compound & case & theory & remark & result \\
\hline
Mo(CH$_{2}$CHCH)(ads) → Mo(ads) + CH$_{2}$CHCH(ads) on Mo(110) & - & harmonic transition-state theory on r²SCAN+rVV10//rev-vdW-DF2 & the same calculation in rev-vdW-DF2 missed its lab check on barriers & log10 of the forward rate constant in s⁻¹ (200 °C) 8.1; log10 of the forward rate constant in s⁻¹ (300 °C) 8.9; log10 of the forward rate constant in s⁻¹ (400 °C) 9.4; log10 of the backward rate constant in s⁻¹ (300 °C, per site at unit coverages) 6.6 \\
Langmuir–Hinshelwood step TiF$_{4}$* + H* → TiF$_{3}$* + HF* on the Al-terminated (110) face of γ-TiAl & - & harmonic transition-state theory on RPBE//rev-vdW-DF2 & - & log10 of the forward rate constant in s⁻¹ (200 °C, per site at unit coverages) -12.4; log10 of the forward rate constant in s⁻¹ (300 °C, per site at unit coverages) -7.8; log10 of the forward rate constant in s⁻¹ (400 °C, per site at unit coverages) -4.6 \\
*SiIOCH(CH$_{2}$N(CH$_{3}$)$_{2}$)(CH$_{3}$) dissociation to *dmap + *SiI on the Ni termination of δ-Ni$_{2}$Si(100) (unit cell with b < a < c) & dmap: 1-dimethylamino-2-propoxide & harmonic transition-state theory on optB88-vdW//rev-vdW-DF2 & the same calculation in rev-vdW-DF2 missed its lab check on barriers; further bonds break past the saddle & log10 of the forward rate constant in s⁻¹ (200 °C) 1.6; log10 of the forward rate constant in s⁻¹ (300 °C) 3.5; log10 of the forward rate constant in s⁻¹ (400 °C) 4.8 \\
SiH(a) → H(a) + Si(a) dissociation step on the Ir(211) facet & - & harmonic transition-state theory on RPBE//rev-vdW-DF2 & - & log10 of the forward rate constant in s⁻¹ (200 °C) 10.3; log10 of the forward rate constant in s⁻¹ (300 °C) 10.8; log10 of the forward rate constant in s⁻¹ (400 °C) 11.1; log10 of the backward rate constant in s⁻¹ (300 °C, per site at unit coverages) 7.7 \\